Calculated properties

the gas-phase dissociative electron attachment e⁻ + VH(vinyl)3 → VH(vinyl)2⁻ (rearranged) + C2H3 by CCSD(T)//ωB97X-D3(BJ) (remark: not checked against measurements; some of this molecule's thresholds have a large triples correction) => 0 K thermochemical threshold energy 1.43 eV
amorphous In-Ga oxide (In:Ga = 3:1), O atom (neighbours Ga at 1.86 Å (which has 4 O), In at 2.14 Å (6 O), In at 2.32 Å (6 O), In at 2.39 Å (6 O)), defect-free, quenched sample 7, 1 eV broadening, energy scale calibrated to ZnO's measured peak by LAK with a full core hole on r2SCAN geometries (remark: such values missed their lab check; a learned potential made the glass) => X-ray absorption onset E_onset at the O K edge (0.25 Mb criterion) 532.23 eV, O K-edge XAS centroid (528–548 eV) 538.22 eV, O K-edge XAS peak position (1st of 2 peaks) 534.2 eV, position of the 2nd of 2 oxygen K-edge absorption peaks 538.6 eV
HfO4Si (space group I4_1/amd), point defect Ni(i), at the lowest point of the migration energy curve by DFT-PBEsol (remark: not checked against measurements) => V_rel (q = 0) 6.4 Å³
initially clean Cu(111) surface with O at a coverage of 4.6 × 10¹⁴ cm⁻², recoil ejection of Cu from the surface, outward normal recoil of Cu (9 Cu-Cu, 1 Cu-O surface bonds, depth 1.10 Å below the top atom), cell area 0.66 nm², 0 K by r2SCAN molecular dynamics (remark: this method missed its lab check on differences between elements' cohesive energies; it probably has to squeeze past another atom; from the kinematics of one elastic head-on hit from behind, so not a sputtering threshold) => lowest helium-ion bombardment energy capable of producing the threshold recoil 30.4 eV, lowest neon-ion bombardment energy capable of producing the threshold recoil 9.27 eV, lowest argon-ion bombardment energy capable of producing the threshold recoil 7.16 eV, lowest krypton-ion bombardment energy capable of producing the threshold recoil 6.92 eV, lowest xenon-ion bombardment energy capable of producing the threshold recoil 7.72 eV, incident e⁻ energy at the onset of ejection by direct momentum transfer 169 keV